First-principles data

WP2 (C2/m) by WC (remark: doubtful: the average over energy may be far from the value at the Fermi level itself, and can even change the other way) → density of states within about 0.4 eV of the Fermi level 0.321 states/eV per atom
tetragonal Ga₂Ru₂LaB (P4/mmm, No. 123), substitutional lithium on the gallium site (LiGa), substitution level 1/8 by HISS → density of states within about 0.4 eV of the Fermi level 0.279 states/eV per atom
tetragonal AlRh₄ (I4/m, No. 87), substitutional tin on the aluminum site (SnAl), with 25% tin by r²SCAN → density of states within about 0.4 eV of the Fermi level 0.932 states/eV per atom
Sc4Pt2NiZn (R-3m), Ta substituting for Sc (14-fold site), 1 in 16 by HSE06 → density of states within about 0.4 eV of the Fermi level 0.495 states/eV per atom
rhombohedral NbTi₄CN₄ (R-3m, No. 166), substitutional phosphorus on the nitrogen site (PN) (next to 6 Ti), with 8.33% phosphorus by HSEsol → density of states within about 0.4 eV of the Fermi level 0.297 states/eV per atom
Zr3Nb4N7 (Cm), neutral N vacancy (site 7 of 7), 42-atom cell by r²SCAN → density of states within about 0.4 eV of the Fermi level 0.306 states/eV per atom
rhombohedral GaPtRh₂Sc₄ (R-3m, No. 166), neutral scandium vacancy defect (VSc) (14-fold site), simulation box of 32 atoms by SG4 → density of states within about 0.4 eV of the Fermi level 0.543 states/eV per atom
tetragonal SnInAg₅ (P4/mmm, No. 123), neutral tin vacancy defect (VSn), simulation box of 28 atoms by HSE06 (remark: doubtful) → density of states within about 0.4 eV of the Fermi level 0.317 states/eV per atom
hexagonal ZnNi₃Si₂ (P6/mmm, No. 191) by r²SCAN → density of states within about 0.4 eV of the Fermi level 0.397 states/eV per atom
orthorhombic CuIrLa₂Mg₄ (Amm2, No. 38) by r²SCAN → density of states within about 0.4 eV of the Fermi level 0.559 states/eV per atom
VAu3 (Pm-3m) by r²SCAN (remark: doubtful) → density of states within about 0.4 eV of the Fermi level 0.854 states/eV per atom
tetragonal Nb₄O₅ (P4₂/nmc, No. 137), substitutional zirconium on the niobium site (ZrNb), substitution level 1/16 by optPBE-vdW → density of states within about 0.4 eV of the Fermi level 0.326 states/eV per atom
trigonal SnGeSi₄ (P-3m1, No. 164), neutral antisite silicon on the tin sublattice (SiSn), simulation box of 36 atoms by optB86b-vdW → density of states within about 0.4 eV of the Fermi level 0.103 states/eV per atom
Ba5Sr5Mg2 (C2/m), Sc substituting for Sr (13-fold site), 1 in 15 by PBEsol → density of states within about 0.4 eV of the Fermi level 1.432 states/eV per atom
tetragonal Ru₂CoIr₁₂ (I4/m, No. 87) by BEEF-vdW → density of states within about 0.4 eV of the Fermi level 1.020 states/eV per atom, spin polarisation near the Fermi level -1.92 %, largest spin moment on one atom 1.343 μB
rhombohedral Ru₂BiLaO₆ (R3, No. 146), substitutional lead on the bismuth site (PbBi), substitution level 1/4 by HSE06 (remark: doubtful: the cells may be in different spin or electronic states, so their differences needn't come from the stated change) → density of states within about 0.4 eV of the Fermi level 0.335 states/eV per atom
LaY4GaSe4 (Cm) by N12 → density of states within about 0.4 eV of the Fermi level 0.404 states/eV per atom
hexagonal ruthenium tribromide (P6₃/mcm, No. 193), neutral interstitial bromine (Brᵢ), simulation box of 24 atoms by rVV10 → density of states within about 0.4 eV of the Fermi level 0.642 states/eV per atom
tetragonal In₃Pd₁₂Hf (P4/mmm, No. 123) by PBEsol → density of states within about 0.4 eV of the Fermi level 0.654 states/eV per atom
tetragonal Pt₄MnLa₂Si₃ (P-4m2, No. 115), neutral lanthanum vacancy defect (VLa), simulation box of 30 atoms by r²SCAN (remark: not the ground state) → density of states within about 0.4 eV of the Fermi level 0.530 states/eV per atom, spin polarisation near the Fermi level -2.48 %, net spin moment of the cell 12.69 μB, largest spin moment on one atom 4.085 μB
Sc8P3S4 (C2/m), As substituting for P (site 2 of 2), 1 in 6 by PBEsol → density of states within about 0.4 eV of the Fermi level 0.402 states/eV per atom
A15 niobium stannide (Pm-3n, No. 223), substitutional copper on the niobium site (CuNb), substitution level 1/24 by HSE06 → density of states within about 0.4 eV of the Fermi level 0.717 states/eV per atom
trigonal PdTiTe₄ (P-3m1, No. 164) by LDA → density of states within about 0.4 eV of the Fermi level 0.645 states/eV per atom
tetragonal Ag₆BaP₂ (P4/mmm, No. 123), neutral phosphorus vacancy defect (VP), simulation box of 36 atoms by HSE06 → density of states within about 0.4 eV of the Fermi level 0.180 states/eV per atom